Calculated properties

amorphous ternary oxide containing indium and zinc in a mole ratio of 2 to 1, In atom (bonded to 6 O; 3.94 Å from the defect) at an O vacancy (charge +2; the missing O was bonded to 2 In and 1 Zn; nearest metals Zn at 1.5 Å, In at 2.1 Å, Zn at 2.7 Å, In at 2.9 Å and Zn at 3.1 Å) | HSE06 on r2SCAN geometries (remark: such values missed their lab check, which had only other elements; a learned potential made the glass) | ¹¹⁵In quadrupolar coupling constant C_Q: 353 MHz
amorphous ternary oxide containing indium and zinc in a mole ratio of 5 to 1, In atom (bonded to 6 O; to 5 O without the defect; 2.87 Å from the defect) at an O vacancy holding one H (charge +1; as H on metal; the missing O was bonded to 4 In; nearest metals In at 2.0 Å, In at 2.3 Å, In at 2.5 Å, In at 2.9 Å and Zn at 3.4 Å) | r²SCAN (remark: such values missed their lab check, which had only other elements; a learned potential made the glass) | ¹¹⁵In quadrupolar coupling constant C_Q: -290 MHz | asymmetry η_Q of the quadrupole coupling tensor: 0.12
non-crystalline In₂O₃, In atom (bonded to 6 O at 2.11 to 2.35 Å) (the lower in coupling of 2 such), pristine, quenched model 5 | r2SCAN with semicore states (remark: such values missed their lab check, which had only other elements; a learned potential made the glass) | ¹¹⁵In quadrupolar coupling constant C_Q: -135 MHz
amorphous In-Ga-Zn oxide (In:Ga:Zn = 3:2:1), In atom (bonded to 5 O at 2.07 to 2.19 Å) (the lower in coupling of 2 such), defect-free, quenched sample 6 | LAK on r2SCAN geometries (remark: such values missed their lab check, which had only other elements; a learned potential made the glass) | ¹¹⁵In quadrupolar coupling constant C_Q: -88 MHz
amorphous oxide with a metal composition of In:Ga:Zn = 10:1:1, In atom (bonded to 5 O; 3.78 Å from the defect) at an O vacancy with one H 2.1 Å away (charge -1; as H on metal; the missing O was bonded to 3 In and 1 Zn; the metals nearest to the vacant site are In at 1.6 Å, In at 1.8 Å, Zn at 2.4 Å, In at 2.8 Å and In at 3.5 Å) | r²SCAN (remark: such values missed their lab check, which had only other elements; a learned potential made the glass; it may ionize in a larger cell; metals trap two of the electrons, and in HSE06 such forms are almost never as stable as charge +1) | ¹¹⁵In quadrupolar coupling constant C_Q: 227 MHz | asymmetry η_Q of the quadrupole coupling tensor: 0.81
amorphous ternary oxide containing indium and gallium in a mole ratio of 3 to 1, In atom (bonded to 4 O; to 6 O without the defect; 2.78 Å from the defect) at an O vacancy (charge 0; the missing O was bonded to 4 In; nearest metals In at 1.7 Å, In at 2.2 Å, In at 2.4 Å, In at 2.8 Å and In at 3.3 Å) | HSE06 on r2SCAN geometries (remark: such values missed their lab check, which had only other elements; a learned potential made the glass; it may ionize in a larger cell) | ¹¹⁵In quadrupolar coupling constant C_Q: -392 MHz
amorphous ternary oxide containing indium and gallium in a mole ratio of 1 to 1, In atom (bonded to 5 O at 2.07 to 2.19 Å), pristine, quenched model 7 | r2SCAN with semicore states (remark: such values missed their lab check, which had only other elements; a learned potential made the glass) | ¹¹⁵In quadrupolar coupling constant C_Q: 141 MHz
amorphous In-Ga-Zn oxide (In:Ga:Zn = 3:1:1), In atom (bonded to 5 O; to 6 O without the defect; 2.41 Å from the defect) at an O vacancy holding one H (charge +1; as H on metal; the missing O was bonded to 3 In and 1 Zn; nearest metals In at 2.1 Å, In at 2.2 Å, Zn at 2.2 Å, In at 2.4 Å and Ga at 2.9 Å) | HSE06 on r2SCAN geometries (remark: such values missed their lab check, which had only other elements; a learned potential made the glass) | ¹¹⁵In quadrupolar coupling constant C_Q: -236 MHz
amorphous oxide with a metal composition of In:Ga:Zn = 2:1:2, In atom (with a share of the trapped electrons; neighbours O at 2.16, 2.22 and 2.25 Å; H at 2.29 Å; nearest metal Zn at 2.95 Å; 1.82 Å from the defect) at an O vacancy holding one H (charge -1; as H on metal; the missing O was bonded to 3 In and 1 Zn; nearest metals In at 1.8 Å, In at 2.2 Å, Zn at 2.2 Å, In at 2.3 Å and Zn at 3.7 Å) | r²SCAN (remark: such values missed their lab check, which had only other elements; a learned potential made the glass; it may ionize in a larger cell; metals trap two of the electrons, and in HSE06 such forms are almost never as stable as charge +1) | ¹¹⁵In quadrupolar coupling constant C_Q: -232 MHz | asymmetry η_Q of the quadrupole coupling tensor: 0.19
amorphous ternary oxide containing indium and gallium in a mole ratio of 2 to 1, In atom (bonded to 6 O at 2.10 to 2.30 Å), pristine, quenched model 5 | r2SCAN with semicore states (remark: such values missed their lab check, which had only other elements; a learned potential made the glass) | ¹¹⁵In quadrupolar coupling constant C_Q: -169 MHz
amorphous oxide with a metal composition of In:Ga:Zn = 4:1:1, In atom (bonded to 5 O at 2.09 to 2.18 Å), pristine, quenched model 5 | r2SCAN with semicore states (remark: such values missed their lab check, which had only other elements; a learned potential made the glass) | ¹¹⁵In quadrupolar coupling constant C_Q: 294 MHz
amorphous ternary oxide containing indium and zinc in a mole ratio of 1 to 1, In atom (bonded to 5 O and 1 H; to 5 O without the defect; 2.02 Å from the defect) at interstitial H (charge -1; as H on metal; nearest metals Zn at 1.6 Å, In at 2.0 Å, Zn at 2.4 Å, Zn at 2.7 Å and Zn at 3.1 Å) | r²SCAN (remark: such values missed their lab check, which had only other elements; a learned potential made the glass; usually not the lowest form at this charge; includes a lasting rearrangement of the glass) | ¹¹⁵In quadrupolar coupling constant C_Q: 241 MHz | asymmetry η_Q of the quadrupole coupling tensor: 0.50
amorphous oxide with a metal composition of In:Ga:Zn = 2:3:1, In atom (bonded to 5 O; 3.95 Å from the defect) at an O vacancy holding one H (charge +1; as H on metal; the missing O was bonded to 1 In and 2 Ga; nearest metals Ga at 1.8 Å, In at 2.2 Å, Ga at 2.5 Å, Ga at 3.4 Å and Ga at 3.8 Å) | HSE06 on r2SCAN geometries (remark: such values missed their lab check, which had only other elements; a learned potential made the glass) | ¹¹⁵In quadrupolar coupling constant C_Q: -325 MHz
amorphous ternary oxide containing indium and gallium in a mole ratio of 1 to 2, In atom (with a share of the trapped electrons; neighbours O at 2.14, 2.20, 2.28, 2.34, 2.53 and 2.62 Å; nearest metal In at 2.69 Å; 2.66 Å from the defect) at interstitial H (charge -1; as a hydroxyl; nearest metals Ga at 2.4 Å, Ga at 2.6 Å, In at 2.7 Å, Ga at 2.9 Å and In at 2.9 Å) | HSE06 on r2SCAN geometries (remark: such values missed their lab check, which had only other elements; a learned potential made the glass; metals trap two of the electrons, and in HSE06 such forms are almost never as stable as charge +1; includes a lasting rearrangement of the glass) | ¹¹⁵In quadrupolar coupling constant C_Q: -347 MHz | asymmetry η_Q of the quadrupole coupling tensor: 0.41
amorphous In-Ga-Zn oxide (In:Ga:Zn = 1:4:1), In atom (neighbours O at 2.04, 2.15, 2.18 and 2.18 Å; H at 1.80 Å; nearest metal Zn at 2.85 Å; 1.8 Å from the defect) at interstitial H (charge -1; as H on metal; nearest metals In at 1.8 Å, Ga at 2.2 Å, Ga at 2.5 Å, Ga at 2.7 Å and In at 2.8 Å) | LAK on r2SCAN geometries (remark: such values missed their lab check, which had only other elements; a learned potential made the glass; usually not the lowest form at this charge; includes a lasting rearrangement of the glass) | ¹¹⁵In quadrupolar coupling constant C_Q: -95 MHz | asymmetry η_Q of the quadrupole coupling tensor: 0.34
amorphous In-Ga-Zn oxide (In:Ga:Zn = 2:1:3), In atom (bonded to 6 O; 3.61 Å from the defect) at an O vacancy (charge 0; the missing O was bonded to 2 In and 1 Zn; nearest metals Zn at 1.3 Å, In at 2.1 Å, In at 2.2 Å, Ga at 2.9 Å and Ga at 3.0 Å) | LAK on r2SCAN geometries (remark: such values missed their lab check, which had only other elements; a learned potential made the glass) | ¹¹⁵In quadrupolar coupling constant C_Q: -218 MHz